DFT results

Crystal & Space group & Method & Total magnetic moment per atom [Bohr magnetons per atom] \\
\hline
Y3Sn & P63/mmc & GGA-PBE & 0.30 \\